DFT (LDA) gives the (100) surface of Mg2ZnS2Se (space group Cmc21) (11.9 Å film) (remark: doubtful: it includes the strain energy of another functional's geometry) a surface energy σ of 0.7 J m-2.
DFT (r2SCAN) predicts that the Sn2NiLa6(111) surface (space group Fm-3m) (11.7 Å thin film) has a surface energy σ of 0.7 J m-2.
HISS predicts that the Al4Mo(110) surface (space group I4/m) (9.3 Å thin film) (remark: doubtful: it includes the strain energy of another functional's geometry) has a surface energy σ of 1.8 J m-2.
DFT (r2SCAN) predicts that the FeSr2BaO5(010) surface (space group Immm) (5.8 Å thin film) has a surface energy σ of 1.2 J m-2.
DFT-PBEsol predicts that the Sn2SrTe3(010) surface (space group C2/m) (6.8 Å thin film) has a surface energy σ of 0.6 J m-2.
DFT-PBEsol gives the InTi4GeN2(11-20) surface (space group P-6m2) (7.6 Å thin film) a surface energy σ of 2.1 J m-2.
DFT (LDA) predicts that the SnNiRhHf(110) surface (space group F-43m) (9.0 Å thin film) (remark: doubtful: it includes the strain energy of another functional's geometry) has a surface energy σ of 1.7 J m-2.
DFT-PBEsol gives the (110) surface of TaRu2Fe (space group Fm-3m) (6.5 Å film) a surface energy σ of 2.8 J m-2.
HISS+SOC predicts that the Ga2AsSb(001) surface (space group P2_1) (10.9 Å thin film) (remark: doubtful: it includes the strain energy of another functional's geometry) has a surface energy σ of 0.4 J m-2.
hybrid DFT (HSE06) predicts that the Pd2LaBaSb2(11-20) surface (space group P-3m1) (6.8 Å thin film) (remark: doubtful: it includes the strain energy of another functional's geometry) has a surface energy σ of 0.9 J m-2.
DFT (r2SCAN) predicts that the Pt3W(100) surface (space group Pmmn) (6.8 Å thin film) has a surface energy σ of 2.1 J m-2.
DFT (LDA) gives the CrSc2C2(001) surface (space group C2/m) (22.0 Å thin film) (remark: doubtful: it includes the strain energy of another functional's geometry) a surface energy σ of 2.4 J m-2.
r2SCAN+SOC predicts that the AlAg2Pd2(110) surface (space group I4/mmm) (6.1 Å thin film) has a surface energy σ of 1.3 J m-2.
HISS predicts that the (001) surface of Cu8Sn (space group I4/mmm) (7.4 Å film) (remark: doubtful: it includes the strain energy of another functional's geometry) has a surface energy σ of 1.2 J m-2.
PET-OMat-S (machine-learned potential) gives the (100) surface of Fe4CoPt3 (space group I4/mmm) (3.8 Å film) a surface energy σ of 2.2 J m-2.
vdW-DF2 gives the Pd13Si2(100) surface (space group P-1) (9.7 Å thin film) (remark: doubtful: it includes the strain energy of another functional's geometry) a surface energy σ of 1.0 J m-2.
DFT (r2SCAN) gives the (100) surface of Ta2Ru5As (space group Pbam) (8.1 Å film) a surface energy σ of 2.7 J m-2.
hybrid DFT (HSE06) gives the TaZrSi(100) surface (space group P4/nmm) (9.5 Å thin film) (remark: doubtful: it includes the strain energy of another functional's geometry) a surface energy σ of 2.7 J m-2.
hybrid DFT (HSE06) predicts that the Al2La2Ge(100) surface (space group Cmcm) (8.2 Å thin film) (remark: doubtful: it includes the strain energy of another functional's geometry) has a surface energy σ of 1.1 J m-2.
BEEF-vdW predicts that the Al4Cu5(110) surface (space group I4/mmm) (22.2 Å thin film) (remark: doubtful: it includes the strain energy of another functional's geometry) has a surface energy σ of 1.4 J m-2.
hybrid DFT (HSE06) predicts that the (110) surface of Rb3CrH6 (space group Fm-3m) (6.2 Å film) has a surface energy σ of 0.3 J m-2.
GAM predicts that the HgMnK2Cl6(110) surface (space group P-1) (14.4 Å thin film) (remark: not the ground state; doubtful: it includes the strain energy of another functional's geometry) has a surface energy σ of 0.0 J m-2.
PET-OMat-S (machine-learned potential) predicts that the (110) surface of Pd2B (space group Pnnm) (10.4 Å film) has a surface energy σ of 1.2 J m-2.
PET-MAD-S 1.6 (machine-learned potential) gives the HfBaSe3(001) surface (space group Cmcm) (13.0 Å thin film) a surface energy σ of 0.4 J m-2.